Simulation summary

When SrAs2Se3S (space group P1, No. 1) is calculated with HSE06 (remark: doubtful: it includes the strain energy of another functional's geometry), the excess enthalpy over a mechanical mixture of P1 SrAs2S4 and P1 SrAs2Se4 is -10.93 meV/atom.